| Compound | Space group | Case | Functional | Result |
|---|---|---|---|---|
| Ba2H3NO6 | P-62m | +3.6% biaxial strain in the (0001) plane, other dimensions held | PBEsol | E_strained − E_unstrained 9.843 meV/atom; avg. in-plane stress (+ = tension) 3.574 GPa |
| CdCuAl4O8 | F-43m | +2% biaxial strain in the (001) plane, other dimensions held | SevenNet-0 (machine-learned potential) | E_strained − E_unstrained 9.226 meV/atom; avg. in-plane stress (+ = tension) 6.845 GPa |
| tetragonal trizinc diphosphide | - | +2% biaxial strain in the (100) plane, other dimensions held | PBEsol | E_strained − E_unstrained 6.713 meV/atom; avg. in-plane stress (+ = tension) 3.390 GPa |
| SiGe | P3m1 | +1.5% uniaxial strain along [0001] | PW91 | E_strained − E_unstrained 2.617 meV/atom; uniaxial stress (tension positive) 2.507 GPa |
| In5GaSb6 | Pm | -1.2% uniaxial strain along [010] | PET-OMAD-S (machine-learned potential) | E_strained − E_unstrained 0.780 meV/atom; uniaxial stress (tension positive) -0.647 GPa |
| BST 50/50 | Fm-3m | -0.5% uniaxial strain along [110] | r2SCAN | E_strained − E_unstrained 0.355 meV/atom; uniaxial stress (tension positive) -1.522 GPa |
| In6P5As | C222 | -1.6% biaxial strain in the (001) plane | r2SCAN | E_strained − E_unstrained 3.908 meV/atom; avg. in-plane stress (+ = tension) -1.522 GPa |
| Al2AsSb | R3m | -1% biaxial strain in the (11-20) plane | PET-OMAD-S (machine-learned potential) | E_strained − E_unstrained 1.820 meV/atom; avg. in-plane stress (+ = tension) -1.151 GPa |